Calculated properties

Compound  Space group  Case  Functional  Remark  Result
TiYSi(100)  P4/nmm  d_slab = 6.1 Å  PBE  -  density of states within about 0.2 eV of the Fermi level 1.014 states/eV per atom; spin polarisation near the Fermi level 5.49 %; largest spin moment on one atom 0.408 μB
GST124  -  neutral antimony vacancy (VSb) (site 2 of 2) in a sheet, 28-atom supercell  PBEsol  doubtful: the moment doesn't fit the electron count, so bands are partly filled on this k-mesh  net spin moment of the cell 0.775 μB; largest spin moment on one atom 0.109 μB
CsCl-type CsBr  Pm-3m  (110) surface, 9.0 Å film  SCAN  doubtful: it includes the strain energy of another functional's geometry  surface energy 0.2 J/m²
zinc antimonate(001)  P42/mnm  d_slab = 14.0 Å  PBEsol  -  electron affinity 6.4 eV
V2Nb2Ta2ZrHfC8  R3m  -  SevenNet-0 (machine-learned potential)  -  bulk modulus 281 GPa
MoTaS2Se2  P-6m2  -  r²SCAN+D3(BJ)  -  density of states within about 0.4 eV of the Fermi level 0.416 states/eV per atom
La4Se3S  Pm-3m  nitrogen at the sulfur position (NS), 1 of 4 replaced  r2SCAN  -  density of states within about 0.4 eV of the Fermi level 0.557 states/eV per atom
Ga4TeSeS2  -  atomically thin sheet  PBE0+D3(BJ)-ATM  -  theoretical band gap 3.0 eV